First-principles data

| compound | space group | case | functional | remark | result |
|---|---|---|---|---|---|
| Si(110) covered with hydrogen except at the reacting site | - | band of the bend of SiH bonded to three Si (2 modes per cell) at the reacting site after the step Si2H6(g) → Si2H5* + H* (at two bonded surface atoms (bare Si and bare Si)), 1.3 nm² supercell | DFT-PBEsol | the product may have lower forms | ω_harm (intensity-weighted mean) 594 cm^-1 |
| adsorbate-free Ru(0001) | - | band of the in-plane vibration of H bonded to three Ru (2 modes per cell) at the reacting site before the step Cl* + H* → HCl (earlier: HCl dissociates at a bond to H), 1.0 nm² supercell | rev-vdW-DF2 | such values missed their lab check in r2SCAN+rVV10 | ω_harm (intensity-weighted mean) 768 cm^-1 |
| gaseous CO2⁺ | - | doublet, cation of: carbon dioxide | ωB97X-D3(BJ) | - | harmonic wavenumber of normal mode 1 of 4 in order of increasing frequency 492 cm^-1; harmonic wavenumber of normal mode 2 of 4 in order of increasing frequency 593 cm^-1; harmonic wavenumber of normal mode 3 of 4 in order of increasing frequency 1237 cm^-1; harmonic wavenumber of normal mode 4 of 4 in order of increasing frequency 1332 cm^-1 |
| 2H-WSe2 | - | H_i defect, 2H polytype, at the measured lattice, charge +1, D3h symmetry, local vibrational mode: the 2nd highest of 2 | RPBE | - | harmonic vibrational frequency 723 cm^-1 |
| 4H-SiC | - | O_i-O_C, 4H polytype, charge 0, C1 but nearly Cs symmetry, local vibrational mode: the highest of 3, an asymmetric Si-O-Si stretch | HSE06 at r²SCAN's lattice | - | harmonic vibrational frequency 1127 cm^-1 |
| amorphous SiO2 with 4.1 OH/nm² | - | band of the Si-O stretch of OH bonded to Si (mixed with the motion of the slab's own bonds; the higher in wavenumber of 2 such; one mode per cell) at the reacting site before the step O-H* + SiCl4 → O-SiCl3* + HCl, 1.5 nm² supercell | r²SCAN+rVV10 | such values missed their lab check in r2SCAN+rVV10; one small patch, and a learned potential made the glass | harmonic frequency 964 cm^-1; harmonic frequency with H replaced by D 944 cm^-1 |
| germanium (100)-(2×1) surface with one OH group and one hydrogen atom per dimer and the groups lined up on one side of the row | - | band of the torsion of OH bonded to Ge (the lower in wavenumber of 2 such; one mode per cell) at the reacting site after the step O-H* + Hf(NEtMe)4 → O-Hf(NEtMe)3* + HNEtMe, 1.3 nm² supercell | rev-vdW-DF2 | the product may have lower forms | harmonic frequency 347 cm^-1 |
| InGaZnO4 | P2/m | Si on Ga's site next to a vacancy of O, Ga and Zn ordered in rows, charge +1, C1 but nearly Cs symmetry, local vibrational mode: the 3rd highest of 4 | DFT (r2SCAN) | its lab check passed, but had no case like this | harmonic vibrational frequency 864 cm^-1; harmonic vibrational frequency with silicon-30 substituted for the defect's silicon-28 atom 852 cm^-1 |